DFT results

r2SCAN+SOC predicts that a neutral Zr-on-Ti antisite in ZrTiN2 [I41/amd] (32-atom cell) has a density of states within about 0.4 eV of the Fermi level of 0.404 states/eV per atom.

r2SCAN+rVV10 gives Ni_Ti× (site 2 of 2) in orthorhombic Ti₃Rh₂NiGaAl₂ [Amm2] (27-atom cell) a density of states within about 0.4 eV of the Fermi level of 0.582 states/eV per atom.

GAM gives orthorhombic Sr₂AgCuBi₂ [Amm2] a density of states within about 0.4 eV of the Fermi level of 0.170 states/eV per atom.

HSE06+D3(BJ) predicts that Mo3VS4Te4 [Pm] has a density of states within about 0.4 eV of the Fermi level of 0.223 states/eV per atom.